First-principles data

| Formula | Space group | System | Functional | Remark | Result |
|---|---|---|---|---|---|
| (100) LaCuOSe surface | P4/nmm, no. 129 | d_slab = 4.0 Å | DFT-HSE06 | - | E_vac − E_CBM 2.47 eV |
| Ge | Ia-3, no. 206 | - | GFN1-xTB (tight binding) | - | electronic DOS in a window of about ±0.4 eV centered on the Fermi energy 0.259 states/eV per atom |
| Hf4C3N | R-3m | - | DFT-r2SCAN | doubtful: it includes the strain energy of another functional's geometry | ΔEf -1.38 eV per atom |
| ReMoW2S8 | - | atomically thin sheet | PET-OMAD-S (machine-learned potential) | doubtful: the cell and its end members may not have kept one structure | enthalpy of mixing from the two-dimensional end members MoWS4 and ReWS4 of the same structure type -16.08 meV atom⁻¹ |
| ScGa3O6 | R3, no. 146 | - | MACE-MPA-0 (machine-learned potential) | - | B0 181 GPa |
| Zn4Hg4S4TeSe3 | P3m1 | - | Stillinger-Weber (force field) | - | volume per atom 24.7 Å³/atom |
| ordered TlAlPSb0.75As0.25 | P3m1, no. 156 | - | DFT-PBE | - | electronic DOS in a window of about ±0.4 eV centered on the Fermi energy 0.199 states/eV per atom |
| (100) Mn2Fe3 surface | C2/m, no. 12 | d_slab = 3.5 Å | MEAM (force field) | - | surface energy σ 1.94 J/m2 |
| o-SiP2 | Pbam, no. 55 | - | PBE+D3(BJ) | - | harmonic average of the effective mass of holes over crystal directions 0.380 m_e |
| (111) Fe3Ge surface | Pm-3m, no. 221 | d_slab = 4.1 Å | DFT-PBEsol | - | electronic DOS in a window of about ±0.2 eV centered on the Fermi energy 1.099 states/eV per atom; spin polarization near the Fermi level -51.22 %; highest spin moment of any atom 2.269 Bohr magnetons |
| (010) ordered Hf0.5Ti0.5Si surface | P2_1/m, no. 11 | d_slab = 3.7 Å | DFT-PBE | - | electronic DOS in a window of about ±0.2 eV centered on the Fermi energy 0.716 states/eV per atom |
| HgZn5Se6 | Pm, no. 6 | substitutional Cl impurity at the Se site (site 3 of 6), x_Cl = 8.33% | WC | - | calculated widest band gap in the vicinity of the Fermi level 0.342 eV; calculated HOMO-LUMO gap 0.000 eV |
| ScNbO4 | Cmc2_1, no. 36 | - | DFT-r2SCAN | - | volume per atom 12.7 Å³/atom |
| ScGaO3 | C2/m | (100) surface, 18.8 Å film | MACE-MPA-0+D3(BJ) (machine-learned potential) | - | surface energy σ 0.84 J/m2 |
| ZrNi | - | (001) surface slab, ~8 Å thick, outermost Ni replaced by Pt | revPBE | - | electronic DOS in a window of about ±0.2 eV centered on the Fermi energy 0.906 states/eV per atom |
| (001) HfVO4 surface | P2_1, no. 4 | d_slab = 9.9 Å | DFT-PBEsol | - | electron work function 2.76 eV |
| chalcopyrite AgAlS2 | I-42d, no. 122 | substitutional Cu impurity at the Ag site, substituted fraction x = 1/8 | LAK | doubtful: it includes the strain energy of another functional's geometry | energy of substitution 0.06 eV |
| ScGa3Al2N6 | Cm, no. 8 | neutral Ga monovacancy (site 3 of 3), 36-atom supercell, elemental reference states | SevenNet-0 (machine-learned potential) | - | defect formation energy 7.17 eV |
| (11-20) GeSiCSn surface | P3m1, no. 156 | d_slab = 5.6 Å | DFT-PBE | - | surface energy σ 0.91 J/m2 |
| Al2NP | R3m | (11-20) surface, 3.4 Å film | DFT-PBEsol | - | E_vac − E_CBM 3.26 eV |
| ordered Hf0.8Zr0.2C | R-3m, no. 166 | - | WC | - | electronic DOS in a window of about ±0.4 eV centered on the Fermi energy 0.155 states/eV per atom |
| (001) SrN2 surface | I4/mmm, no. 139 | d_slab = 12.6 Å | PET-OMAD-S (machine-learned potential) | - | surface energy σ 0.60 J/m2 |
| (11-20) Ge2SiC surface | P3m1, no. 156 | d_slab = 5.3 Å | DFT-r2SCAN | - | E_vac − E_CBM 4.84 eV |
| Zn2CdHg3Te6 | Cm, no. 8 | - | Stillinger-Weber (force field) | - | VRH shear modulus G 17.28 GPa; Hill-averaged Young's modulus 46.07 GPa; highest Γ-point phonon frequency of the simulation cell 259.2 1/cm; E_mix (ref. ZnHgTe2 and CdHgTe2, both Cm) 4.414 meV atom⁻¹; Poisson's ratio (Hill) 0.333; polycrystalline longitudinal elastic wave velocity vl 3.141 km/s |